Within PBEsol, a neutral In monovacancy in AlInPSb (P3m1, trigonal) (36 atoms per supercell) is found to have a N(E) within ~0.4 eV of E_F of 0.187 states/eV per atom.

Within PBEsol, a neutral Ti monovacancy in SnTaTi2 (P4/mmm, tetragonal) (32 atoms per supercell) is found to have a N(E) within ~0.4 eV of E_F of 0.895 states/eV per atom.

Neutral Sc on the Pd site in PdSc2Mg2 (I4/mmm, tetragonal) (25 atoms per supercell) was studied in PBEsol, where its N(E) within ~0.4 eV of E_F equals 0.929 states/eV per atom.

L12 GaFe3 was studied in HSE12s (remark: doubtful: the run may have ended in a false, metastable or unconverged electronic or spin state), where its N(E) within ~0.4 eV of E_F equals 0.520 states/eV per atom, its spin polarization near the Fermi level equals -57.68 % and its highest spin moment of any atom equals 3.103 μ_B. As measured, GaFe3 (Fm-3m) has an ordered moment of 2.18 μB (for Fe, 298 K, site D).

Within PBEsol, neutral Sr on the Ca site (next to 4 Ba, 6 Ca and 2 Sr) in Ca8Sr3Ba3 (P-1, triclinic) (28 atoms per supercell) is found to have a N(E) within ~0.4 eV of E_F of 1.421 states/eV per atom.

Within HISS, neutral La on the Sr site in Cu9LaSr2 (C2/m, monoclinic) (36 atoms per supercell) is found to have a N(E) within ~0.4 eV of E_F of 0.404 states/eV per atom.

Substitutional Hg on the In site in InNi2Lu2 (P4/mbm, tetragonal) (substitution level 1/6) was studied in r2SCAN, where its N(E) within ~0.4 eV of E_F equals 0.639 states/eV per atom.

Substitutional Si on the Ge site in Co2MnGe (P4/mmm, tetragonal) (25% Si doping) was studied in MVS, where its N(E) within ~0.4 eV of E_F equals 0.668 states/eV per atom, its spin polarization near the Fermi level equals -16.23 %, its total spin moment per cell equals 21.29 μ_B and its highest spin moment of any atom equals 3.302 μ_B.

Within HSE12, Al3Pt2 (P-3m1) is found to have a N(E) within ~0.4 eV of E_F of 0.152 states/eV per atom.

Within LDA, neutral Ti on the Ge site in VTiGe (I4/mmm, tetragonal) (30 atoms per supercell) is found to have a N(E) within ~0.4 eV of E_F of 0.737 states/eV per atom.

Within r2SCAN, a neutral N interstitial in Mg3Y3IrPt2 (P31m) (27-atom cell) is found to have a N(E) within ~0.4 eV of E_F of 0.537 states/eV per atom.

Within HSE06, VTi3Zr2N8 (Cm, monoclinic) is found to have a N(E) within ~0.4 eV of E_F of 0.069 states/eV per atom.

Within r2SCAN, Hf2Fe3Sn (P63/mmc) is found to have a N(E) within ~0.4 eV of E_F of 0.572 states/eV per atom, a spin polarization near the Fermi level of -7.66 % and a highest spin moment of any atom of 2.365 μ_B.

Within r2SCAN+rVV10, a neutral O monovacancy (3-fold site) in CuNiLi2O4 (P2/m, monoclinic) (32 atoms per supercell) is found to have a N(E) within ~0.4 eV of E_F of 0.122 states/eV per atom, a spin polarization near the Fermi level of -13.62 % and a highest spin moment of any atom of 0.775 μ_B.

A neutral Cs monovacancy in CsTe2O6 (Fd-3m, cubic) (36 atoms per supercell) was studied in HSE06, where its N(E) within ~0.4 eV of E_F equals 0.064 states/eV per atom.

GaPd2Mn (P4/mmm, tetragonal) was studied in PBEsol, where its N(E) within ~0.4 eV of E_F equals 0.517 states/eV per atom, its spin polarization near the Fermi level equals -59.38 % and its highest spin moment of any atom equals 3.852 μ_B.

Ag5Al7 (P2/m) was studied in PBEsol, where its N(E) within ~0.4 eV of E_F equals 0.336 states/eV per atom.

Substitutional As on the Te site (site 1 of 4) in Zr2HfSe2Te4 (P1, triclinic) (substitution level 1/16) was studied in r2SCAN+D3(BJ), where its N(E) within ~0.4 eV of E_F equals 0.165 states/eV per atom.

Within optB88-vdW, a neutral Ni monovacancy in Al4NiY (P2_1/m, monoclinic) (24 atoms per supercell) is found to have a N(E) within ~0.4 eV of E_F of 0.342 states/eV per atom.

Within MS-PBEl, substitutional Sn on the As site (site 1 of 2) in In5N2As3 (Imm2, orthorhombic) (substitution level 1/9) is found to have a N(E) within ~0.4 eV of E_F of 0.105 states/eV per atom.

Ta8Ga (Immm) was studied in r2SCAN, where its N(E) within ~0.4 eV of E_F equals 0.863 states/eV per atom.

Within SOGGA, a neutral Zn interstitial in Zn2AgMg4Sr (R-3m, rhombohedral) (32 atoms per supercell) is found to have a N(E) within ~0.4 eV of E_F of 0.424 states/eV per atom.

A neutral Ga-on-Hf antisite (next to 10 Cu, 2 Ga and 2 Hf) in Hf2Cu3Ga (Fmmm) (36-atom cell) was studied in LDA, where its N(E) within ~0.4 eV of E_F equals 0.644 states/eV per atom.

Within PBEsol, a neutral Ba interstitial in SnGa4Zn3Ba2 (P-4m2, tetragonal) (30 atoms per supercell) is found to have a N(E) within ~0.4 eV of E_F of 0.304 states/eV per atom.

Ge4SiC (I-4m2) was studied in r2SCAN, where its N(E) within ~0.4 eV of E_F equals 0.066 states/eV per atom.

Substitutional Mo on the W site in W2V2TaSi10 (I4/mmm, tetragonal) (25% Mo doping) was studied in rMS-RPBEl, where its N(E) within ~0.4 eV of E_F equals 0.285 states/eV per atom.

Within HISS, Bi4Pd3CaBa2 (P-4m2, tetragonal) is found to have a N(E) within ~0.4 eV of E_F of 0.396 states/eV per atom.

Within v2-sregTM, a neutral Ag monovacancy in AlAgMo3Nb3 (R3, rhombohedral) (32 atoms per supercell) is found to have a N(E) within ~0.4 eV of E_F of 1.000 states/eV per atom.

AlCo2Mo (Fm-3m, cubic) was studied in r2SCAN, where its N(E) within ~0.4 eV of E_F equals 0.482 states/eV per atom, its spin polarization near the Fermi level equals 89.65 % and its highest spin moment of any atom equals 1.319 μ_B.

Within MGGAC, neutral As on the Pd site (12-fold site) in Pd5LaCaAs2 (P4/mmm, tetragonal) (36 atoms per supercell) is found to have a N(E) within ~0.4 eV of E_F of 0.358 states/eV per atom.

Within LDA, 1T-VS2 is found to have a N(E) within ~0.4 eV of E_F of 0.677 states/eV per atom, a spin polarization near the Fermi level of 5.06 % and a highest spin moment of any atom of 0.396 μ_B.

W4NbTiN6 (Pmm2, orthorhombic) was studied in PBEsol, where its N(E) within ~0.4 eV of E_F equals 0.397 states/eV per atom.